{"compound": "gas-phase formation of TiH3Cl and SiH3Cl from TiH2Cl2 and SiH4 via ligand exchange", "method": "collision-limit rate theory on ωB97M-V//ωB97X-D3(BJ)", "remark": "not checked against measurements; no saddle was found, and the real rate may be far lower; the pair may lose H2 instead; one step's saddle wasn't found in DFT", "upper bound on log10(reaction probability per collision) at 100 °C (high-pressure limit)": -15.7, "upper bound on log10(reaction probability per collision) at 200 °C (high-pressure limit)": -12.3, "upper bound on log10(reaction probability per collision) at 300 °C (high-pressure limit)": -10.1, "upper bound on log10(reaction probability per collision) at 400 °C (high-pressure limit)": -8.5}